{"compound": "Pd2Nb", "space_group": "Immm, orthorhombic", "method": "PBEsol", "remark": "not checked against measurements", "resistivity–mean free path product for transport along a, constant-λ approximation [×10⁻¹⁶ Ω m²]": 5.80, "ρλ along the b axis at constant λ [×10⁻¹⁶ Ω m²]": 7.72, "ρλ along the c axis at constant λ [×10⁻¹⁶ Ω m²]": 15.6, "directionally averaged resistivity–mean free path product, constant-λ approximation [×10⁻¹⁶ Ω m²]": 8.20}
{"compound": "GaNi2", "space_group": "P6_3/mmc, hexagonal", "system": "r2SCAN-relaxed structure", "method": "r2SCAN+SOC", "remark": "the lattice has imaginary phonons at 295 K in one or more functionals", "resistivity–mean free path product for transport along a, constant-λ approximation [×10⁻¹⁶ Ω m²]": 9.38, "ρλ along the c axis at constant λ [×10⁻¹⁶ Ω m²]": 24.1, "ρ×λ figure of merit (constant mean free path, from the isotropic average of the conductivity tensor) [×10⁻¹⁶ Ω m²]": 11.8}